Calculated properties

Formula  Symmetry  Case  Method  Remark  Result
LiTiRhGe  F-43m  -  r2SCAN  without LO-TO splitting  top optical phonon 439 cm-1
In₃GaSb₄  I4̄2m  -  PBEsol  -  volume 33 Å³/atom
Zr₄AuCu  I422  -  OFR2  -  energy of formation -0.3 eV/atom
GeSi₅  P3̄m1  -1% [0001] uniaxial strain  CHGNet 0.3.0 (machine-learned potential)  -  energy relative to the unstrained cell 0.542 meV/atom; uniaxial stress, positive in tension -0.811 GPa
CaInAlSe₄  I4̄  biaxially strained by -1% in the (100) plane  HSE06  -  theoretical band gap 3.3 eV
perovskite-type Mn₄C  Pm3̄m  [001] axis strained by +3.6%, remaining dimensions unchanged  PBEsol+DMFT  -  largest lasting moment of a d shell in the paramagnet 3.024 μB; largest instantaneous moment of a d shell 3.390 μB
AgZnIn₂  R3̄m  -  r2SCAN  -  energy of formation 0.1 eV/atom
Sc₃Pd  Cmcm  -  PET-OMat-S (machine-learned potential)  -  energy of formation -0.4 eV/atom